Simulation summary

rock-salt TiN (space group Fm-3m), (110) surface, 6.0 Å film / PBE / work function 3.30 eV; vs lab value: TiN (Fm-3m): work function 4.5 eV
PtSeTe (11-20) (space group P3m1), film 5.9 angstroms in thickness / r²SCAN / work function 5.15 eV
tetragonal BaNi2As2 (1 0 0) (space group I4/mmm), film 6.1 angstroms in thickness / PBEsol / work function 3.42 eV
Ge3C (11-20) (space group P-6m2), film 3.6 angstroms in thickness / revPBE / work function 4.25 eV
Zr2Fe (1 0 1) (space group I4/mcm), film 8.3 angstroms in thickness / PBEsol / work function 3.76 eV
NdLaTe6, atomically thin sheet / r²SCAN / work function 5.25 eV
TiNbGe4 (1 1 0) (space group F222), film 6.6 angstroms in thickness / PBE / work function 4.34 eV
TiPtSi2 (1 0 0) (space group Pmn2_1), film 4.0 angstroms in thickness / PBEsol / work function 4.65 eV
PbSnSe2 (11-20) (space group R-3m), film 6.4 angstroms in thickness / PBE / work function 4.08 eV
C, N substituting for C in a sheet, under +1.5% of biaxial strain in its plane, 5.56% N / PBE / work function 3.42 eV
AgCu (11-20) (space group R-3m), film 9.6 angstroms in thickness / r²SCAN / work function 4.12 eV
B1 InN (0 0 1), film 11.6 angstroms in thickness / r²SCAN / work function 4.29 eV
L12 LaPd3 (1 1 1), film 4.8 angstroms in thickness / PBE / work function 3.21 eV
dhcp Pd (10-10), film 9.5 angstroms in thickness / rSCAN / work function 5.25 eV; vs lab value: Pd (Fm-3m): work function 5.1 eV (approximate value, as contact metal)
KMnS2 (0 0 1) (space group C2/c), film 7.3 angstroms in thickness / RPBE+U (remark: doubtful) / work function 4.69 eV
hcp Al (space group P63/mmc), (10-10) surface, 7.4 Å film / r²SCAN / work function 4.28 eV; vs lab value: Al (phase not stated): work function 4.28 eV (electrode, literature value used for barrier calculation)
hcp Na (0001), film 15.5 angstroms in thickness / r2SCAN+D3(BJ) / work function 2.93 eV; vs lab value: Na (Im-3m): work function 2.75 eV (very pure sample)
NbB2, (11-20) film, about 9 Å thick, with Hf for the outermost Nb / PBEsol / work function 4.49 eV
Cr2In (1 1 0) (space group I4/mmm), film 4.3 angstroms in thickness / LDA / work function 4.95 eV
orthorhombic PtSi (0 1 0) (space group Pnma), film 3.6 angstroms in thickness / LDA / work function 5.13 eV; vs lab value: PtSi (Pnma): work function 5.4 eV (approximate mid-value of reported values)
MgAg3, slab model of the (111) surface, approximately 7 Å thick, with Cd on the outermost Mg sites / PBEsol / work function 4.49 eV
B2 NiMn (space group Pm-3m), (110) surface, 4.1 Å film / vdW-DF2 / work function 4.29 eV
PdAg3 (11-20) (space group P-6m2), film 7.1 angstroms in thickness / PBEsol / work function 4.40 eV
FeSb2 (0 1 0) (space group Pnnm), film 9.8 angstroms in thickness / PBE / work function 4.67 eV